At the r2SCAN with a full core hole level, an O atom (neighbours Ga at 2.00 Å (which has 5 O), Zn at 2.10 Å (4 O), In at 2.14 Å (5 O), In at 2.43 Å (6 O); 1.91 Å from the defect) at an O vacancy (charge +2; the missing O was bonded to 2 In and 2 Ga; nearest metals Ga at 2.0 Å, Ga at 2.3 Å, In at 2.5 Å, In at 2.5 Å and Ga at 3.0 Å) in a-InGaZnO₄ cooled at a rate of 3 × 10¹² K/s (1 eV broadening, energy scale calibrated to ZnO's measured peak) (remark: not checked against measurements; a learned potential made the glass) shows a peak cross-section of the O K-edge absorption (1st of 2 peaks) of 1.24 Mb and a peak cross-section of the O K-edge absorption (2nd of 2 peaks) of 0.55 Mb.
According to HSE06 hybrid DFT, B on Si's site next to Mg on Si's site in 4H-SiC [P63mc] (4H polytype, charge -2, spin 1/2, on the quasi-cubic site of Si and the quasi-cubic site of Si, about C1 symmetry) has a net spin on all the B atoms of -0.01 electrons, a net spin on all the C atoms of 0.90 electrons, a net spin on all the Mg atoms of 0.06 electrons and a net spin on all the Si atoms of 0.04 electrons.